DFT (r2SCAN) predicts that Bi2ScInO6 [R3] has a formation energy of -2.04 eV per atom.

DFT (r2SCAN) gives Hf<sub>2</sub>NbSb [P4/mmm, no. 123] a formation energy of -0.38 eV per atom.

DFT (r2SCAN) gives Pd<sub>3</sub>AgAu<sub>4</sub> [C2/m, no. 12] a formation energy of -0.09 eV per atom.

DFT (r2SCAN) gives ZrPd<sub>2</sub>Au [Pmmn, no. 59] a formation energy of -0.74 eV per atom.

DFT (r2SCAN) gives Y<sub>11</sub>Mg<sub>9</sub>Ni<sub>4</sub> [Cmmm, no. 65] a formation energy of -0.20 eV per atom.

r²SCAN+U predicts that EuCr2(P2O7)2 [P-1] has a formation energy of -2.64 eV per atom.

DFT (r2SCAN) gives HoGa<sub>3</sub> [P6<sub>3</sub>/mmc, no. 194] a formation energy of -0.56 eV per atom.

r²SCAN+U predicts that K<sub>3</sub>PuO<sub>4</sub>(OH)<sub>2</sub>·2H<sub>2</sub>O [P2<sub>1</sub>/c, no. 14] has a formation energy of -1.69 eV per atom.

DFT (r2SCAN) gives YNbPt<sub>2</sub>Sn<sub>2</sub> [Pmn2<sub>1</sub>, no. 31] a formation energy of -0.94 eV per atom.

DFT (r2SCAN) gives Sr2RuN2 [I4/mmm] a formation energy of -0.61 eV per atom.

r²SCAN+U predicts that Sr<sub>3</sub>Ca<sub>5</sub>Mn<sub>7</sub>TiO<sub>24</sub> [Cm, no. 8] has a formation energy of -2.63 eV per atom.

DFT (r2SCAN) gives MgZrAu2 [Fm-3m] a formation energy of -0.64 eV per atom.

DFT (r2SCAN) predicts that CoNb<sub>3</sub>Te<sub>6</sub> [P6<sub>3</sub>22, no. 182] has a formation energy of -0.45 eV per atom.

r²SCAN+U gives RbCeMnO<sub>4</sub> [Imma, no. 74] a formation energy of -2.45 eV per atom.

DFT (r2SCAN) gives CeSbO<sub>4</sub>Cl [C2/m, no. 12] a formation energy of -2.22 eV per atom.

r²SCAN+U predicts that Mn2V4O9 [C2/c] has a formation energy of -2.36 eV per atom.

DFT (r2SCAN) gives MgPd6Sn [P4/mmm] a formation energy of -0.48 eV per atom.

DFT (r2SCAN) predicts that DyAgSn [P6<sub>3</sub>mc, no. 186] has a formation energy of -0.67 eV per atom.

DFT (r2SCAN) predicts that CsHP<sub>2</sub>O<sub>6</sub> [P-1, no. 2] has a formation energy of -2.18 eV per atom.

r²SCAN+rVV10 gives C<sub>28</sub>H<sub>14</sub>I<sub>2</sub>N<sub>4</sub>S<sub>12</sub> [P-1, no. 2] a formation energy of 0.22 eV per atom.

DFT (r2SCAN) predicts that TbNiIn<sub>2</sub> [Cmcm, no. 63] has a formation energy of -0.54 eV per atom.

DFT (r2SCAN) gives VGaAl [I4/mmm, no. 139] a formation energy of -0.24 eV per atom.

DFT (r2SCAN) gives GdH<sub>3</sub> [P6<sub>3</sub>/mmc, no. 194] a formation energy of -0.67 eV per atom.

DFT (r2SCAN) predicts that Mg3Rh2Ga2 [R-3m] has a formation energy of -0.55 eV per atom.